Simulation summary

Formula & System & Functional & Result \\
\hline
w-aluminum nitride & C-Hf pair (C_N–Hf_Al), charge -1, spin 1/2, about Cs symmetry, nucleus: Al with 1 C at 1.90 Å and 3 N at 1.90 to 1.91 Å, 3.22 Å from the atom with the most spin & r2SCAN on HSE06 geometries & aluminum-27 nuclear quadrupole coupling eQV_zz/h -7.05 MHz; Voronoi atomic spin population ρ 0.007 electrons \\
θ-alumina & Hf-Hf pair (Hf_Al–Hf_Al), charge +1, spin 1/2, on the Al site with 6 O at a mean 1.93 Å and the Al site with 6 O at a mean 1.93 Å, about Cs symmetry, nucleus: Al with 4 O at 1.74 to 1.75 Å, 3.31 Å from the atom with the most spin & HSE06 & aluminum-27 nuclear quadrupole coupling eQV_zz/h 3.49 MHz; asymmetry parameter of the electric-field-gradient (EFG) tensor 0.06; Voronoi atomic spin population ρ 0.003 electrons; N_s↑ − N_s↓ in the atom's PAW sphere 0.001 electrons; l = 1 component of the spin population in the atom's PAW sphere 0.001 electrons; N_d↑ − N_d↓ in the atom's PAW sphere 0.001 electrons \\